Simulation summary

Formula  Space group  System  Functional  Remark  Magnetic moment (q = +5) [μ_B]
monoclinic HfO2  P21/c  C on O's site next to N on O's site  HSE06  the host may rearrange around C_O–N_O(+5); a level of C_O–N_O may be missing  0